Calculated properties

aqueous half-reaction [SeO4]²⁻ + 2 H⁺ + 2 e⁻ ⇌ [SeO3]²⁻ + H2O / r2SCAN-D4/SMD//B3LYP-D4 with 12 explicit outer waters (remark: the method's mean absolute error on like measurements is 0.30 V) / standard redox potential (vs. SHE): 0.67 V
aqueous half-reaction [Ru(C2H8N2)(H2O)4]³⁺ + e⁻ ⇌ [Ru(C2H8N2)(H2O)4]²⁺, ligand, in any protonation state: ethylenediamine / ωB97M-V/SMD//B3LYP-D4 with 12 explicit outer waters (remark: the method's mean absolute error on like measurements is 0.19 V) / standard redox potential (vs. SHE): 0.14 V